Simulation summary

## MgNi2F6 (P42/mnm)
r2SCAN+U results
largest altermagnetic splitting: 0.39 eV
mean altermagnetic splitting: 0.050 eV
lead of the best altermagnetic order over the best other: 0.1 meV per magnetic atom

## TlFeO3 (Pnma)
r2SCAN+U results
largest altermagnetic splitting: 0.20 eV
mean altermagnetic splitting: 0.024 eV
lead of the best altermagnetic order over the best other: 23.3 meV per magnetic atom